{"formula": "RbAs4O6At", "sg": "No. 191", "xc": "r²SCAN+SOC", "valence-band spin splitting Δv [meV]": 0.00, "linear-in-k valence-band spin-splitting parameter [eV Å]": 0.00, "spin-splitting energy ΔE (CB) [meV]": 0.00, "spin-splitting coefficient α for conduction electrons [eV Å]": 0.00}
{"formula": "Sr2GeCl6", "sg": "P21/c", "xc": "r²SCAN+SOC", "valence-band spin splitting Δv [meV]": 0.00, "linear-in-k valence-band spin-splitting parameter [eV Å]": 0.00, "spin-splitting energy ΔE (CB) [meV]": 0.00, "spin-splitting coefficient α for conduction electrons [eV Å]": 0.00}
{"formula": "AcCu2GaS4", "sg": "I222", "xc": "r²SCAN+SOC", "valence-band spin splitting Δv [meV]": 0.00, "spin-splitting energy ΔE (CB) [meV]": 1, "spin-splitting coefficient α for conduction electrons [eV Å]": 0.07}
{"formula": "C28H36S2", "sg": "No. 2", "xc": "r²SCAN+SOC", "valence-band spin splitting Δv [meV]": 0.00, "linear-in-k valence-band spin-splitting parameter [eV Å]": 0.00, "spin-splitting energy ΔE (CB) [meV]": 0.00, "spin-splitting coefficient α for conduction electrons [eV Å]": 0.00}
{"formula": "YVIr2Sb2", "sg": "No. 31", "xc": "r²SCAN+SOC", "valence-band spin splitting Δv [meV]": 5, "linear-in-k valence-band spin-splitting parameter [eV Å]": 0.10, "spin-splitting energy ΔE (CB) [meV]": 5}
{"formula": "CsRb2LaF6", "sg": "No. 12", "xc": "r²SCAN+SOC", "valence-band spin splitting Δv [meV]": 0.00, "linear-in-k valence-band spin-splitting parameter [eV Å]": 0.00, "spin-splitting energy ΔE (CB) [meV]": 0.00, "spin-splitting coefficient α for conduction electrons [eV Å]": 0.00}
{"formula": "CsRbAuBr", "sg": "R3m", "xc": "r²SCAN+SOC", "valence-band spin splitting Δv [meV]": 29, "spin-splitting energy ΔE (CB) [meV]": 0.00}
{"formula": "Cs5Br4F", "sg": "No. 79", "xc": "r²SCAN+SOC", "valence-band spin splitting Δv [meV]": 0.00, "spin-splitting energy ΔE (CB) [meV]": 0.00}
{"formula": "NbVCo2Si2", "sg": "No. 6", "xc": "r²SCAN+SOC", "valence-band spin splitting Δv [meV]": 0.00, "spin-splitting energy ΔE (CB) [meV]": 0.00}
{"formula": "Mg2ZnTe3", "sg": "No. 9", "xc": "r²SCAN+SOC", "valence-band spin splitting Δv [meV]": 0.00, "spin-splitting energy ΔE (CB) [meV]": 0.00}
{"formula": "K4H2S", "sg": "No. 141", "xc": "r²SCAN+SOC", "valence-band spin splitting Δv [meV]": 0.00, "linear-in-k valence-band spin-splitting parameter [eV Å]": 0.00, "spin-splitting energy ΔE (CB) [meV]": 0.00, "spin-splitting coefficient α for conduction electrons [eV Å]": 0.00}
{"formula": "K4CrO4(NO3)2", "sg": "No. 14", "xc": "r²SCAN+SOC", "valence-band spin splitting Δv [meV]": 0.00, "linear-in-k valence-band spin-splitting parameter [eV Å]": 0.00, "spin-splitting energy ΔE (CB) [meV]": 0.00, "spin-splitting coefficient α for conduction electrons [eV Å]": 0.00}
{"formula": "Sr3InAlO6", "sg": "No. 167", "xc": "r²SCAN+SOC", "valence-band spin splitting Δv [meV]": 0.00, "linear-in-k valence-band spin-splitting parameter [eV Å]": 0.00, "spin-splitting energy ΔE (CB) [meV]": 0.00, "spin-splitting coefficient α for conduction electrons [eV Å]": 0.00}
{"formula": "NaLiCuBr3", "sg": "No. 11", "xc": "r²SCAN+SOC", "valence-band spin splitting Δv [meV]": 0.00, "linear-in-k valence-band spin-splitting parameter [eV Å]": 0.00, "spin-splitting energy ΔE (CB) [meV]": 0.00, "spin-splitting coefficient α for conduction electrons [eV Å]": 0.00}
{"formula": "CsKSiTeS2", "sg": "No. 12", "xc": "r²SCAN+SOC", "valence-band spin splitting Δv [meV]": 0.00, "linear-in-k valence-band spin-splitting parameter [eV Å]": 0.00, "spin-splitting energy ΔE (CB) [meV]": 0.00, "spin-splitting coefficient α for conduction electrons [eV Å]": 0.00}
{"formula": "YVO2(SeO3)2", "sg": "No. 39", "xc": "r²SCAN+SOC", "valence-band spin splitting Δv [meV]": 0.00, "spin-splitting energy ΔE (CB) [meV]": 0.00}